DFT results

Crystal  Symmetry  Theory  Remark  Formation energy [eV per atom]
Fe2SnGe  Fm-3m, No. 225  mBEEF  -  0.28
Ti3C  Cmmm, No. 65  r2SCAN  -  -0.50
CoIn2  P4/mmm, No. 123  r2SCAN+rVV10  doubtful: it includes the strain energy of another functional's geometry  0.04
MnCd3Te4  P-43m  PBEsol  not the ground state  -0.26
CuZnGe  F-43m, No. 216  r2SCAN+SOC  -  0.03
BaSnTe2  R-3m, No. 166  LDA  doubtful: it includes the strain energy of another functional's geometry  -0.94
Al5N2SbP2  Cm, No. 8  WC  -  -0.69
ScTi2InC  P4/mmm, No. 123  r2SCAN+SOC  -  -0.70